Formula & Symmetry & System & Method & Remark & Result \\
\hline
rhombohedral LiNbO3 & R3c & germanium dopant on a niobium site (Ge(Nb)) & DD-RSH-CAM & this method missed its lab check & (+3/+2) CTL above the VBM 2.31 eV; (+3/+2) CTL below the CBM 3.98 eV; (+2/−1) CTL above the VBM 2.31 eV; (+2/−1) CTL below the CBM 3.98 eV \\
beta-Si3N4 & P63/m & S on N's site, on the N site with 3 Si neighbours at a mean 1.74 Å, net spin 1 μB at charge -2 and 0 μB at charge -3, in a metastable form at charge -2 & HISS & it has rearranged away from the named sites; one charge is never the lowest (negative U); this method missed its lab check & (−2/−3) CTL above the VBM 4.73 eV; (−2/−3) CTL below the CBM 1.89 eV \\
zincblende BN & - & silicon dopant on a nitrogen site (Si(N)) & r2SCAN with HSE06 band edges + a polaron self-interaction correction & may be too deep; the host's gap may be too narrow; this method missed its lab check & (0/−1) CTL above the VBM 3.08 eV; (0/−1) CTL below the CBM 2.71 eV \\
Br-for-P substitution in suspended monolayer black phosphorus & - & - & r2SCAN+rVV10 & such values missed their lab check & (0/−1) CTL above the VBM 1.23 eV; (0/−1) CTL below the CBM -0.20 eV; (0/-1) transition level referenced to vacuum -3.97 eV \\
O2-substituted 1T-HfS2 single layer, O2 on the S sublattice, free-standing & - & - & dielectric-dependent range-separated hybrid r2SCAN & depends on the cell's size; one charge is never the lowest in HSE06 (negative U); such values missed their lab check & (0/−1) CTL above the VBM 2.73 eV; (0/−1) CTL below the CBM 0.32 eV; (0/-1) transition level referenced to vacuum -4.76 eV \\
HfO2 & Pca21 & vacancy of O, on the O site with 4 Hf neighbours at a mean 2.18 Å, net spin 1 μB at charge +1 and 0 μB at charge 0, in a metastable form at charge +1 & HISS & this method missed its lab check & (+1/0) CTL above the VBM 4.52 eV; (+1/0) CTL below the CBM 2.45 eV \\
4H-SiC & - & technetium dopant on a silicon site (Tc(Si)), k configuration on the Si sublattice, M(q = +1) = 2 μ_B, M(q = 0) = 1 μ_B & HSE & - & (+1/0) CTL above the VBM 1.62 eV; (+1/0) CTL below the CBM 1.52 eV \\
Bi_In in free-standing monolayer InSe & - & - & r2SCAN+rVV10 & such values missed their lab check & (+2/+1) CTL above the VBM -0.21 eV; (+2/+1) CTL below the CBM 2.28 eV; (+2/+1) transition level referenced to vacuum -6.48 eV; (+1/0) CTL above the VBM 0.38 eV; (+1/0) CTL below the CBM 1.69 eV; (+1/0) transition level referenced to vacuum -5.88 eV \\
monoclinic HfZrO4 & P2_1 & hydrogen at an interstitial site (H(i)), ordered phase of the alloy & DD-RSH-CAM & a lower state may be missing; the carriers may be the host's own; this method missed its lab check & (+1/−1) CTL above the VBM 4.72 eV; (+1/−1) CTL below the CBM 2.02 eV \\
F on Se's site in free-standing monolayer 2H-WSe2 & - & - & HSE & such values missed their lab check & (+1/0) CTL above the VBM 0.90 eV; (+1/0) CTL below the CBM 1.18 eV; (+1/0) transition level referenced to vacuum -4.58 eV \\
hexagonal La2O3 & P-3m1 & As on La's site & G₀W₀@r2SCAN + r2SCAN relaxation energies & r2SCAN misplaces the host's 4f levels; the host's gap may be too narrow; not converged with the cell's size; not checked against measurements & (+2/0) CTL above the VBM 2.37 eV \\
HfSiO4 & I41/amd & As on Hf's site & HSE & a charge may not be stable; the host's gap may be too narrow; this method missed its lab check & (+1/0) CTL above the VBM 1.93 eV; (+1/0) CTL below the CBM 5.28 eV; (0/−1) CTL above the VBM 1.98 eV; (0/−1) CTL below the CBM 5.23 eV \\
alpha-quartz SiO2 & P3_221 & arsenic dopant on an oxygen site (As(O)) & r2SCAN with HSE06 band edges & an unsure finite-size correction; the carriers may be the host's own; a charge may not be stable; the host's gap may be too narrow; this method missed its lab check & (+4/+3) CTL above the VBM 0.49 eV; (+4/+3) CTL below the CBM 7.30 eV \\
corundum (Al2O3) & - & vacant aluminum site (Va(Al)), net spin moment: 3 μB for charge +2, 2 μB for charge +1 & DD-r2SCAN & the same atoms are lower as another defect & (+2/+1) CTL above the VBM 1.78 eV; (+2/+1) CTL below the CBM 8.37 eV \\
N substitutional at the S site of freestanding single-layer 1T-ZrS2 & - & - & HSE & the defect holds the carrier little better than the perfect sheet does; such values missed their lab check & (+2/+1) CTL above the VBM -0.04 eV; (+2/+1) CTL below the CBM 2.09 eV; (+2/+1) transition level referenced to vacuum -7.15 eV \\
two adjacent S vacancies on the same face of suspended single-layer 1T-PtS2 & - & - & dielectric-dependent range-separated hybrid r2SCAN & the defect holds the carrier little better than the perfect sheet does; such values missed their lab check & (−1/−2) CTL above the VBM 3.13 eV; (−1/−2) CTL below the CBM 0.03 eV; (-1/-2) transition level referenced to vacuum -4.13 eV \\